PBE0 gives CdZnTe2 (P-4m2) (at the lattice parameters of HgZnTe2) a computed minimum direct energy gap of 2.426 eV.

MACE-MPA-0 (machine-learned potential) gives KSb2 (Fd-3m) (at the lattice parameters of KBi2) a Voigt–Reuss–Hill shear modulus of 6.76 GPa, a Young's modulus E in the Hill approximation of 17.96 GPa, a C11 of 25.96 GPa, a C12 of 13.15 GPa, a C44 of 7.01 GPa and an isotropic Poisson ratio (VRH) of 0.328.

r²SCAN+D4 gives GaBSb2 (P-4m2) an E_form of 0.20 eV per atom.

PET-OMat-S (machine-learned potential) gives TiBi2AlO6 (R-3) (+2.4% biaxial strain in the (0001) plane) a strain-induced change in total energy of 12.92 meV atom⁻¹ and a ⟨σ_∥⟩ (tension positive) of 7.117 GPa.

DFT (PBE) gives lanthanum sesquioxide (La2O3) (Pnma) a relative energy E_rel (reference: Ia-3 structure) of 105.3 meV atom⁻¹.

DFT (PBE) predicts that rock-salt TiN (Fm-3m) has a DOS near E_F (about ±0.2 eV) of 0.424 states/eV per atom and a mean magnitude of the group velocity on the Fermi surface of 7.050 10⁵ m/s.

PBE+U gives FeIn2O4 (Imma) a volume per atom of 13.3 Å^3/atom.

DFT (PBEsol) predicts that WMoP2As2 (Cm) has a volume per atom of 15.6 Å^3/atom.

PET-OMat-S (machine-learned potential) predicts that MnFePdNi5 (P4/mmm) (under biaxial strain of -0.75% in the (001) plane) has a volume per atom of 11.7 Å^3/atom.

HSE06 hybrid DFT gives NaBSe2 (P3m1) a computed band gap of 0.28 eV.

r2SCAN meta-GGA gives Zr2Nb3C2N3 (I4mm) (-1.5% biaxial strain in the (100) plane) a DOS near E_F (about ±0.2 eV) of 0.358 states/eV per atom, a strain-induced change in total energy of 9.128 meV atom⁻¹ and a ⟨σ_∥⟩ (tension positive) of -7.890 GPa.

DFT-LDA predicts that SnGeN2 (P-6m2) has a volume per atom of 14.8 Å^3/atom.

r2SCAN meta-GGA gives TiWO5 (Pmn21) (under biaxial strain of -1.2% in the (001) plane) a strain-induced change in total energy of 3.839 meV atom⁻¹ and a ⟨σ_∥⟩ (tension positive) of -3.676 GPa.

DFT (PBEsol) predicts that Ti5Al3N8 (C2/m) has a volume per atom of 9.0 Å^3/atom.

DFT (PBEsol) predicts that ZrP2S6 (Fdd2) (under biaxial strain of +1.2% in the (100) plane) has a largest Zr–ligand distance in the first coordination shell of 2.569 angstrom and a lattice strain Δd/d_0 of the (100) planes of -1.234 %.

r2SCAN meta-GGA gives TaMoN2I2 (P-6m2) (remark: doubtful: it includes the strain energy of another functional's geometry) an E_form of 0.19 eV per atom.

DFT (PBEsol) predicts that In2Al5As7 (I-4m2) (under biaxial strain of +3% in the (110) plane) has a lattice strain Δd/d_0 of the (110) planes of -3.216 %.

r2SCAN meta-GGA predicts that Ta2MoCN2 (P-6m2) has a DOS near E_F (about ±0.2 eV) of 0.306 states/eV per atom.

DFT (PBEsol) predicts that CoAg (R-3m) has a volume per atom of 13.9 Å^3/atom.

EAM (force field) predicts that Fe2Co2Ni (I4mm) (+2.4% [110]/[001] shear strain) has a strain-induced change in total energy of 2.477 meV atom⁻¹ and a τ_shear of 2.916 GPa.

PET-OMAD-S (machine-learned potential) predicts that Ge2SSe (R-3m) (4 GPa) has a minimum optical phonon frequency ω_min at the Γ point (imaginary modes negative) of -37.47 cm-1.

DFT (PBEsol) gives WRe7 (Pmmm) (+3% strain applied along the [100] axis) a volume per atom of 15.0 Å^3/atom.

DFT (PBE) predicts that Mn4GaAlB4 (C2/m) (under biaxial strain of +1.5% in the (010) plane) has a magnetic moment of 0.18 Bohr magnetons per atom.

DFT (PBE) gives TaNbN2 (Imm2) an E_form of -1.16 eV per atom.